First-principles data

PBEsol run on Ca-substituted Zn0.67Mg0.33O in the zinc blende structure, with a Ca cation site fraction of 4.17%, fully relaxed, single Zn30Mg16Ca2O48 SQS (remark: not checked against measurements) finished: relative energy with respect to the wurtzite phase = 26.7 meV per formula unit
RPBE//r²SCAN+rVV10 run on initially bare GaAs(110), after adsorbing 2.2 HCl per nm², removal of one surface atom as GaCl(g), 1.35 nm² cell (remark: not checked against measurements; an upper bound) finished: lowest-energy removal cost among the sites examined, any ligands taken off the surface = 1.52 eV
r²SCAN+rVV10 run on a rearranged form of fluorinated hexagonal La2O3(0001), with F, after replacing 3.3 O per nm² by 2 F each, 1.20 nm² cell (remark: a rebuilt layer, which a real surface needn't reach; the slab may be too thin) finished: avg. Bader partial charge prior to modification, surface La binding 1 added F = 2.18 e, mean Bader charge of surface La bonded to 1 added F, after modification = 2.19 e, average intact back-bond distance to F and O prior to modification, for surface La subsequently coordinated by 1 added F = 2.476 Å, avg. length of intact La–F/La–O back bonds, after modification, surface La with 1 added F = 2.471 Å
rev-vdW-DF2 run on AlCl2 adsorbed on Ir(111) precovered with 4.8 AlCl per nm², 1.03 nm² cell (remark: this method missed its lab check on clean surfaces) finished: formation energy referenced to solid Al and gas-phase HCl and H2 = -4.27 eV, shift in adsorption energy vs. the clean surface (positive if weaker) = -0.11 eV
RPBE ΔSCF on r²SCAN+rVV10 geometries run on bare NiSi (010) substrate (Pnma axes, b < a, c), surface Ni atom (bonded to 6 Si, and to Ti of the adsorbate; 1.4 Å below the adsorbate-free surface's top heavy atom) beside intact adsorbed Ti(OMe)4, surface concentration Γ = 0.89 nm⁻² (remark: its lab check passed, but had no case like this; the thin slab distorts; the surface is metastable, as it has a lower form; partly dissociated, with a bond stretched by over 18%; its calibration, in a metal, may not carry over) finished: Ni 2p3/2 binding energy (referenced to the Fermi level, calibrated to one measured line) = 853.44 eV
DD-PBE0 run on Cl on O's site in amorphous In-Ga-Zn oxide (In:Ga:Zn = 1:3:6), at an O site originally bonded to Ga at 1.82 Å, Ga at 1.83 Å, Zn at 1.98 Å (remark: a learned potential made the glass; not checked against measurements; one site in one model; includes a lasting rearrangement of the glass) finished: O vacancy filling energy relative to ½Cl2 (q = 0 empty, q = +1 filled, E_F at the CBM, negative if exothermic) = -0.39 eV
rev-vdW-DF2 run on Ru/Si-terminated CsCl-type RuSi(110) precovered with 8.2 Si per nm², with SiH3SiH2 adsorbed, 0.97 nm² surface supercell (remark: the surface itself rearranges; an adsorbed state may be short-lived) finished: q_Bader(ads) = 0.14 e, change in work function due to adsorption = -0.16 eV, maximum harmonic vibrational wavenumber of the adsorbate = 2152 cm^-1
r²SCAN+rVV10 run on Cu2O(111) (clean surface), surface O atom (bonded to Cu, and to C and Al of the adsorbate; 0.7 Å above the adsorbate-free surface's top heavy atom) beside reacted AlMe3 (split into CH3Al (on O), CH3 (on O) and CH3CuO (with CuO from the slab, with no bond to the surface)), surface concentration Γ = 0.81 nm⁻² (remark: another termination may be more stable; the surface is metastable, as it has a lower form; includes a rearrangement of the slab; other products may be lower) finished: O–Cu bond length = 1.96 Å, d(O–C_ads) = 1.43 Å, d(O–Al_ads) = 1.80 Å
harmonic transition-state theory on rev-vdW-DF2 run on decomposition of surface-bound MoOCl4 to surface-bound MoOCl3 and Cl on Mo(321) already carrying 7.2 Cl adatoms per nm², 1.11 nm² surface supercell (remark: this method missed its lab check on clean surfaces' barriers; an adsorbed state may be short-lived; it may split as it lands; the saddle has no imaginary mode on a rigid slab; the layer rearranges into a higher form than its reference, and a lower one may exist; may be too fast, as any rise to the separated fragments isn't counted) finished: log10 of the forward rate constant in s⁻¹ at 200 °C = 11.2, log10 of the forward rate constant in s⁻¹ at 300 °C = 11.6, log10 of the forward rate constant in s⁻¹ at 400 °C = 11.9
HSE06 on r²SCAN geometries run on a-InGaZnO (In:Ga:Zn = 4:2:3), hydroxyl's O at interstitial H (charge -1; with two electrons trapped on metals) (remark: such values missed their lab check; a learned potential made the glass; most sites may ionize in a larger cell; some sites include a lasting rearrangement of the glass; most sites are probably less stable than at charge +1) finished: mean abs(C_Q) of ¹⁷O over 24 sites = 5.40 MHz, ¹⁷O NMR quadrupolar coupling magnitude abs(C_Q), lowest of 24 sites = 2.44 MHz, greatest magnitude of C_Q = e²qQ/h for ¹⁷O among 24 sites = 7.27 MHz, ¹⁷O NQCC (C_Q) magnitude scatter (1σ, N = 24 sites) = 1.05 MHz
r2SCAN run on near-interface Si vacancy in a pseudomorphic Si0.5Ge0.5/Si(001) heterostructure, 2.0 Å into the Si from interface 1, at a site bonded to 4 Si (remark: one site in one model; a nearby site is lower; a lower state of another sort isn't counted; the same calculation in HSE06 missed its lab check) finished: effective electron correlation energy, U_eff, of the defect in charge state +1 = 0.01 eV, effective electron correlation energy, U_eff, of the defect in charge state 0 = 0.52 eV, effective electron correlation energy, U_eff, of the defect in charge state -1 = 0.05 eV
binary-encounter-Bethe (BEB) theory on G0W0 levels//ωB97X-D3(BJ) run on gaseous Mn(MeCp)(CO), name: carbonyl(methylcyclopentadienyl)manganese (remark: not checked against measurements) finished: maximum total EI cross section = 22.0 Å², incident electron energy at maximum ionization cross section = 78 eV
RPBE + harmonic transition-state theory on rescaled r²SCAN geometries and vibrations run on MoSi2 in I4/mmm, Cl migration by the interstitial mechanism, on the way Cl takes a site of Si and pushes that atom out, in the slowest direction, along [001] (remark: not checked against measurements; one saddle of the network is mostly a move of host atoms, with an assumed prefactor; most of the impurity would be trapped at vacancies, so a measured diffusivity would be lower) finished: log10 diffusivity (m²/s, T = 100 °C) = -25.9, log10 diffusivity (m²/s, T = 400 °C) = -16.6, log10 diffusivity (m²/s, T = 800 °C) = -12.4, effective activation energy of diffusivity, −k_B d(ln D)/d(1/T), at 400 °C = 1.54 eV, log₁₀[D₀/(m² s⁻¹)] at 400 °C = -5.0
DD-PBE0 on HSE06 geometries run on C in Fd-3m, Y on C's site, charge +2, spin 3/2, about C3v symmetry, nucleus: C with 4 C at 1.52 to 1.54 Å, 3.62 Å from the atom with the most spin, mean of 3 alike (remark: the ground state is unsure) finished: isotropic ¹³C hyperfine coupling constant = 4.03 MHz, ¹³C anisotropic hyperfine parameter b (A∥ = a + 2b) = 0.75 MHz, spin-up minus spin-down electron count in the atom's Voronoi cell = 0.015 electrons
r2SCAN run on 4H-SiC in P63mc, Al on Si's site next to Be on Si's site, in its lowest form at each charge (remark: the spin is unsure; not checked against measurements) finished: Ω_rel for q = -1 with E_F at the valence-band maximum = 2.8 Å3, Ω_rel for q = -1 with E_F at the conduction-band minimum = 2.4 Å3, gradient of formation energy against tensile biaxial strain, (001) plane, charge -1, p-type limit (E_F at VBM) = 23 meV/%, minimum ∂E_form/∂ε over orientations, uniaxial tension along [100] with lateral relaxation, charge state -1, Fermi level at E_v = -2 meV/%, max. dE_f/dε over orientations (uniaxial stress ∥ [100], tensile ε > 0, q = -1, E_F = E_VBM) = 32 meV/%
r²SCAN+rVV10 run on Al_6/NH-TiN(111) (full NH layer on the next N sites) (remark: an idealized termination; this method missed its lab check; reactions weren't searched for, so a lower one may exist) finished: energy of the surface-bond-breaking configuration relative to the lowest-energy intact configuration = -4.31 eV
HISS run on O dangling bond (backed by one Si) near the interface of SiO2 on Si(111), 4.2 Å into the a-SiO2 from interface 1 (remark: one site in one model; the defect moves or rebonds away from this site; its rebonding leaves an atom further out short of a bond; the same calculation in HSE06 missed its lab check) finished: energy of the +1/0 charge transition level above the valence-band maximum of silicon = 0.32 eV
HSE06 run on wurtzite AlN in P63mc, Y on Al's site next to a vacancy of Al, charge -1, spin 1, about Cs symmetry, nucleus: N with 2 Al at 1.78 to 1.79 Å and 1 Y at 2.10 Å, 3.16 Å from the atom with the most spin finished: isotropic hyperfine parameter A_iso of ¹⁴N = 11.0 MHz, dipolar hyperfine coupling T of ¹⁴N (A∥ = A_iso + 2T) = 5.26 MHz, spin-up minus spin-down electron count in the atom's Voronoi cell = 0.232 electrons, s-projected spin magnetization within the atom's PAW sphere = 0.010 electrons, p-orbital spin population in the atom's PAW sphere = 0.156 electrons
r²SCAN+rVV10//rev-vdW-DF2 run on dissociation of adsorbed Al(CH3)2Cl into Al(CH3)2* and Cl* on Al-terminated RuAl(100) bearing 6.5 CH3 per nm², 1.07 nm² surface supercell (remark: the same calculation in rev-vdW-DF2 missed its lab check on clean surfaces' barriers; the saddle has no imaginary mode on a rigid slab; the layer rearranges into a higher form than its reference, and a lower one may exist) finished: TS energy vs. gas-phase reactant = 0.35 eV
RPBE//rev-vdW-DF2 run on the reaction Ru(Me-amd)2(CO)2* → Ru(Me-amd)2(CO)* + CO* on Ru(0001) precovered with 5.0 H per nm², 1.59 nm² cell, Me-amd: N,N'-dimethylacetamidinate (remark: the search may have missed a lower arrangement of the layer) finished: activation energy from the adsorbed reactant = 0.26 eV, TS energy vs. gas-phase reactant = -0.25 eV
ωB97M-V/SMD//B3LYP-D4 run on the aqueous oxidation of the Ge-Sn bond of GeH2(OH)-SnH3 (a cluster model of GeSn) by H2O2, 3 further explicit waters, etchant at 1 mol/L, multistep oxidation (remark: this method missed its lab check) finished: ΔE_el(separated reactants → reactant complex) = -35.6 kJ/mol, E_el(TS1) − E_el(separated reactants) for Ge–O bond formation with 2 H transfers = 42.9 kJ/mol, relative electronic energy of the adduct intermediate (separated reactants set to zero) = 40.9 kJ/mol, ΔE_el of the second saddle point vs. separated reactants, Sn-O forms, Ge-Sn breaks and O-O breaks = 88.7 kJ/mol, electronic energy of the post-reaction complex with respect to the separated reactants = -406.1 kJ/mol
r²SCAN+rVV10 run on α-cristobalite SiO2(101) with 4.9 single silanols per nm², band of the O-H stretch of weakly hydrogen-bonded OH bonded to Al and Si (one mode per cell) at the reacting site after the step O-SiMe3* + AlMe2(OiPr) → O-AlMe(OiPr)* + SiMe4 (earlier: SiMe3(NMe2) binds at O-H and loses NMe2 as HNMe2), 1.6 nm² cell (remark: such values missed their lab check in r2SCAN+rVV10; the product may have lower forms) finished: harmonic wavenumber = 3614 cm^-1, harmonic vibrational frequency upon H-to-D isotopic substitution = 2631 cm^-1
RPBE at r²SCAN's lattice run on CaF2 in Fm-3m, Y on Ca's site next to interstitial H, charge 0, C4v symmetry, local vibrational mode: the 3rd highest of 3, mostly of atoms other than the defect's H (remark: may lie within the host's longitudinal optical band) finished: harmonic wavenumber = 453 cm^-1
LAK on r²SCAN geometries run on Ga-Zn-O in the amorphous phase (Ga:Zn at. ratio 1:5), 60 Zn atoms, defect-free quenched configuration #3 (remark: such values missed their lab check; a learned potential made the glass) finished: ⁶⁷Zn C_Q magnitude averaged over all sites = 22.1 MHz, ⟨abs(C_Q)⟩ of ⁶⁷Zn over the 47 sites with 4 Zn–O bonds each = 22.2 MHz, ⟨abs(C_Q)⟩ of ⁶⁷Zn over the 11 sites with 5 Zn–O bonds each = 16.6 MHz